r2SCAN+rVV10 run on GaS (0001) on a V2O5 (001) substrate finished: interfacial work of separation = 0.212 J/m², shortest distance across the interface = 3.10 angstrom, interface dipole Δ = -1.35 eV
r2SCAN+rVV10 run on Ru (10-10) on a Ba2ZnBi2 (110) substrate (remark: this method failed a lab check: work of separation) finished: interfacial work of separation = 1.66 J/m²
r2SCAN+rVV10 run on BiOBr (001) on a Sm2O2S (0001) substrate, coincidence cell 2 finished: interfacial work of separation = 0.279 J/m², shortest distance across the interface = 3.13 angstrom, interface dipole Δ = -0.0310 eV
r2SCAN+rVV10 run on P31c Si3N4(10-10) on F-43m ZnSe(110) finished: interfacial work of separation = 1.27 J/m², shortest distance across the interface = 2.00 angstrom, interface dipole Δ = -0.609 eV
r2SCAN+rVV10 run on RbLuO2 (0001) on a KLuS2 (10-14) substrate, coincidence cell 4 finished: interfacial work of separation = 0.176 J/m², shortest distance across the interface = 3.58 angstrom, interface dipole Δ = -0.860 eV
r2SCAN+rVV10 run on NaCl (100) on a Xe (100) substrate finished: interfacial work of separation = 0.111 J/m², shortest distance across the interface = 3.66 angstrom, interface dipole Δ = 0.128 eV
r2SCAN+rVV10 run on CaSb2O6 (10-11) on a SrSb2O6 (10-11) substrate finished: interfacial work of separation = 2.34 J/m², shortest distance across the interface = 1.99 angstrom, interface dipole Δ = 0.144 eV
r2SCAN+rVV10 run on TaC (100) on a 1T'-MoTe2 (001) substrate finished: interfacial work of separation = 0.930 J/m², shortest distance across the interface = 2.86 angstrom, contact potential difference Φ(TaC) − Φ(MoTe2) = -1.12 eV
r2SCAN+rVV10 run on NaF (100) on a GaP (110) substrate finished: interfacial work of separation = 0.248 J/m², shortest distance across the interface = 2.03 angstrom, interface dipole Δ = -2.26 eV
r2SCAN+rVV10 run on TiN (100) on a Pt (100) substrate finished: interfacial work of separation = 3.08 J/m², shortest distance across the interface = 2.35 angstrom, contact potential difference Φ(TiN) − Φ(Pt) = -3.05 eV
r2SCAN+rVV10 run on VNi3 (001) on a Cu (110) substrate, coincidence cell 3 finished: interfacial work of separation = 4.12 J/m², shortest distance across the interface = 2.41 angstrom, contact potential difference Φ(VNi3) − Φ(Cu) = 0.307 eV
r2SCAN+rVV10 run on P63/mmc WSe2(0001) on Fm-3m CsF(100) finished: interfacial work of separation = 0.241 J/m², shortest distance across the interface = 3.78 angstrom, interface dipole Δ = 0.222 eV
r2SCAN+rVV10 run on Na (100) on a MgSe2 (100) substrate (remark: this method failed a lab check: work of separation) finished: interfacial work of separation = 1.42 J/m²
r2SCAN+rVV10 run on KLuS2 (10-11) on a GeSb2Te4 (0001) substrate finished: interfacial work of separation = 0.230 J/m², shortest distance across the interface = 3.32 angstrom, interface dipole Δ = -0.641 eV
r2SCAN+rVV10 run on Na2O (111) on a MgCN2 (01-12) substrate finished: interfacial work of separation = 0.465 J/m², shortest distance across the interface = 2.00 angstrom, interface dipole Δ = -1.80 eV
r2SCAN+rVV10 run on MgBr2 (0001) on a Ba3V2O8 (0001) substrate finished: interfacial work of separation = 0.215 J/m², shortest distance across the interface = 3.47 angstrom, interface dipole Δ = 0.118 eV